DFT results

With PBE+U, we obtain for Bi2FeAlO6 in R3 (-1% biaxial strain in the (0001) plane) (remark: not the ground state) a largest atomic spin magnetic moment of 4.115 μ_B.